transition state for the oxidative addition reaction IrCl(CO)3 + CH3OH → IrH(CH3O)Cl(CO)3 in the gas phase, singlet reaction channel by ωB97X-D3(BJ) => length of the breaking O–H bond 1.38 angstrom, Mayer bond order of the breaking O–H bond 0.35, r(Ir–O) for the bond being formed 2.10 angstrom, Ir–O Mayer bond order (forming bond) 0.48, r(Ir–H) for the bond being formed 1.66 angstrom, Ir–H Mayer bond order (forming bond) 0.56
gas-phase oxidative addition of H2O to the rhodium complex Rh(hfac)(CO)2, yielding RhH(hfac)(OH)(CO)2, hfac: hexafluoroacetylacetonate by ωB97X-D3(BJ) => product O-H distance for the bond that was broken 2.52 angstrom, Mayer bond order of the broken O-H bond in the product 0.00, Rh-O distance in the product (new bond) 1.96 angstrom, Rh-O Mayer BO (bond formed, product) 0.89, Rh-H distance in the product (new bond) 1.53 angstrom, Rh-H Mayer BO (bond formed, product) 0.91